We ran r2SCAN meta-GGA on KAg2InF6 (space group P21/c) and found that its energy separation between the two highest valence bands is 0.00 eV.
When MgTiWO6 (space group P-31c) is calculated with r2SCAN meta-GGA, the energy separation between the two highest valence bands is 0.01 eV.
We ran r²SCAN+rVV10 shifted to the HSE06 gap on KGaZrBr6 (space group P-31c) and found that its long-wavelength index of refraction is 2.04, its ε_∞ is 4.16, its refractive index n (λ = 589 nm) is 2.23, its long-wavelength refractive-index anisotropy is 0.168, its birefringence at 589 nm is 0.323 and its reciprocal dispersive power is 4.5.
We ran r²SCAN+U+rVV10 on NiMn2I6 (space group C2/m) and found that its V/N is 32.7 Å³/atom.
When Sc5Bi3 (space group P63/mcm) is calculated with r2SCAN meta-GGA, the magnetic polarization J is 0.091 T and the degree of spin polarisation at the Fermi energy is 0.0 %.
We ran r2SCAN meta-GGA on ScNiAl3 (space group Pnma) and found that its elastic modulus c11 is 203 GPa, its elastic modulus c12 is 62.8 GPa, its elastic modulus c13 is 61.4 GPa, its elastic modulus c22 is 180 GPa, its elastic modulus c23 is 79.9 GPa and its elastic modulus c33 is 179 GPa.
We ran r2SCAN meta-GGA on Sr6YSc(BO3)6 (space group R-3) and found that its energy separation between the two highest valence bands is 0.00 eV.
We ran r2SCAN meta-GGA on Cs3CeF7 (space group Cm) and found that its V/N is 24.3 Å³/atom.